Computed values

1. PbSi2Ge3 in P3m1: PET-OMat-S (machine-learned potential) formation energy 0.2 eV/atom
2. InScAl$_4$N$_6$ in P3m1, trigonal, Sc$_{Al}$[0] center (site 3 of 4), 36-atom supercell: WC calculated widest gap near the Fermi level 1.765 eV, calculated gap between filled and empty levels 1.765 eV
3. Li$_2$ClBr in P4/mmm, tetragonal, (110) face, 16.0 Å thick film: DFT (PBE) calculated smallest direct gap 5.371 eV
4. CaCuP in P6$_3$/mmc, hexagonal: SevenNet-l3i5 (machine-learned potential) volume 19 Å³/atom
5. In$_2$AlPAs$_2$ in Cm, monoclinic, (010) face, 4.2 Å thick film: HSE06@PBE calculated band gap 2.5 eV
6. TaNbN2 in P-6m2: PET-OMAD-S (machine-learned potential) volume 10 Å³/atom
7. rock-salt TiN, (110) face, 9.0 Å thick film: DFT (PBEsol) density of states within about 0.2 eV of the Fermi level 0.392 states/eV per atom
8. InAlAsSb in R3m, rhombohedral: DFT (PBE) lattice constant a 4.397 Å, lattice constant c 21.44 Å
9. Ti$_2$PtNiGe$_2$ in R3m, rhombohedral, (11$\bar{2}$0) face, 8.1 Å thick film: DFT-LDA electron affinity 4.4 eV
10. FeTeS in Pmn21, (100) surface, 5.4 Å film: PET-OMat-S (machine-learned potential) surface energy 0.8 J/m2
11. GaAl$_3$PAs$_3$ in R3m, rhombohedral, Si$_{Ga}$ center, 1 of 4 replaced: SevenNet-l3i5 (machine-learned potential) substitution energy 0.8 eV
12. IrCoSi$_2$ in P2$_1$, monoclinic: revPBE (remark: doubtful: it includes the strain energy of another functional's geometry) formation energy -0.5 eV/atom
13. Zr3TiN2 in Amm2, (010) surface, 7.7 Å film: DFT (PBE) work function 3.3 eV
14. Li$_2$PtH$_4$ in I4/mmm, tetragonal, Ag$_{Pt}$ center, 1 of 4 replaced: DFT (PBEsol) lattice constant a 4.769 Å, lattice constant c 5.687 Å, mean distance from the doped site to its 4 nearest neighbours 1.689 Å, change in volume per atom -0.112 %
15. rock-salt BaSe, (001) face, 16.4 Å thick film: LDA (VWN) calculated band gap 1.8 eV; vs lab value: bulk BaSe (Fm-3m): band gap = 3.7 eV
16. KSrCO3F in P-6m2, (11-20) surface, 13.1 Å film: DFT (PBE) electron affinity 1.8 eV